According to RPBE//rev-vdW-DF2, *SiHF₃ → *SiHF₂ + *F over Mo(111) (remark: it probably has a faster way to split; the saddle is mainly another motion than the bond's breaking) has a transition-state level on the energy profile, with the gas-phase reactant as zero of 0.43 eV.
At the optB88-vdW//rev-vdW-DF2 level, the surface reaction HCOOH(ads) → CHOH(ads) + O(ads) on Ru(0001) precovered with 1.3 ethylcyclopentadienyl groups per nm² (simulation cell of 1.59 nm² in the surface plane) (remark: the same calculation in rev-vdW-DF2 missed its lab check on clean surfaces' barriers; any barrier to entering the layer is left out) shows a transition-state level on the energy profile, with the gas-phase reactant as zero of -0.18 eV.